compound; symmetry; case; theory; remark; result
surface reaction SiH3Cl* → SiH2Cl* + H* on silicon-terminated CoSi2(111) precovered with 6.3 CH2CHCH2/nm²; -; 1.12 nm² cell; harmonic transition-state theory on optB88-vdW//rev-vdW-DF2; "the same calculation in rev-vdW-DF2 missed its lab check on clean surfaces' barriers; the barrier may be too high, as the path starts above the reactants' lowest state; the surface itself rearranges; the layer rearranges into a higher form than its reference, and a lower one may exist; the search may have missed a lower arrangement of the layer; a lower path may have been missed; DFT didn't follow the whole path"; log10 of the reaction probability per collision from the gas (300 °C, if the layer doesn't block it) -18.8
parallel bilayer of GaSe-type AlSe on GaSe in AbbA BccB stacking; -; sites lettered from the bottom, anions in capitals, strained to a common lattice; DFT-LDA; not checked against measurements; computed band gap 1.5 eV
amorphous Ga-Zn oxide (Ga:Zn = 1:2); -; "Zn atom (neighbours O at 1.97, 2.02, 2.03 and 2.10 Å; nearest metal Ga at 2.86 Å; 3.79 Å from the defect) at an O vacancy (charge +2; the missing O was bonded to 1 Ga and 3 Zn; nearest metals Ga at 2.1 Å, Zn at 2.4 Å, Zn at 2.4 Å, Zn at 2.6 Å and Zn at 3.3 Å)"; LAK on r2SCAN geometries; "such values missed their lab check; a learned potential made the glass; includes a lasting rearrangement of the glass"; "quadrupole coupling C_Q of ⁶⁷Zn 18.3 MHz; field-gradient asymmetry η 0.64"
BN; F-43m; Er on B's site, with the pure elements as reservoirs; HSE06 hybrid DFT; "the guest's 4f shell is frozen; not checked against measurements"; formation energy with Fermi level at valence band top (charge +1) 9.33 eV
amorphous In-Ga-Zn oxide (In:Ga:Zn = 3:1:1); -; "O atom (bonded to 3 In and 1 Ga; 3.63 Å from the defect) at interstitial H (charge -1; as a hydroxyl; nearest metals Ga at 2.5 Å, In at 2.6 Å, In at 2.6 Å, Ga at 2.6 Å and In at 3.1 Å)"; LAK on r2SCAN geometries; "such values missed their lab check; a learned potential made the glass; metals trap two of the electrons, and in HSE06 such forms are almost never as stable as charge +1"; quadrupole coupling C_Q of ¹⁷O 3.79 MHz
aqueous conversion of [Pb(C6H4O7)(H2O)]²⁻ (distorted seesaw, singlet, ligand bound by 1 alcohol O and 2 carboxyl O) to [Pb(C6H5O7)(OH)(H2O)]²⁻ (square pyramidal, singlet, ligand bound by 1 alcohol OH and 2 carboxyl O, protonated at coordinated alcohol O); -; "balanced by liquid water; ligand, in any protonation state: citrate"; LC-ωPBE-D3(BJ)/SMD//B3LYP-D4 with no outer waters; not checked against measurements; standard Gibbs energy change at 25 °C 25.0 kJ/mol
Mg diffusion along the Σ9 (221)[1-10] symmetric tilt grain boundary in fcc Rh; -; -; RPBE; the same calculation in r2SCAN missed its lab check; segregation energy from its most stable site in bulk Rh (negative if bound) -0.16 eV
a single Ti adatom at an A step (with a square microfacet) of Pt(111); -; -; r2SCAN+rVV10; the slab's magnetism may be an artefact; energy at the step's foot relative to the terrace -1.221 eV